compound	space group	functional	remark	formation energy per atom [eV atom⁻¹]
Sr2TiPbO6	Fm-3m	DFT-PBE	doubtful: it includes the strain energy of another functional's geometry	-2.33